First-principles data

[HSE06 + one-dimensional multiphonon theory] HfO2 (Pca21), In on Hf's site, net spin 0 μB at charge -1 and 1 μB at charge -2 (remark: one charge is never the lowest (negative U); from an extrapolated curve; such values missed their lab check badly, and real capture can be far faster): direct multiphonon capture cross-section at 300 K (electron capture at charge -1) = 6.7e-20 cm², direct multiphonon capture cross-section at 150 K (electron capture at charge -1) = 2.3e-22 cm², direct multiphonon capture cross-section at 450 K (electron capture at charge -1) = 8.9e-19 cm², direct multiphonon capture coefficient at 300 K (electron capture at charge -1) = 5.7e-13 cm³/s, activation energy of the capture cross-section near 300 K (electron capture at charge -1) = 0.19 eV
[r2SCAN + one-dimensional multiphonon theory with HSE06 coupling] wurtzite aluminum nitride (#186), oxygen interstitial, net magnetization 1 μB (q = -1), 0 μB (q = -2), metastable geometry for q = -1 (remark: one charge is never the lowest (negative U); such values missed their lab check badly, and real capture can be far faster): direct multiphonon capture cross-section at 300 K (electron capture at charge -1) = 1.2e-21 cm²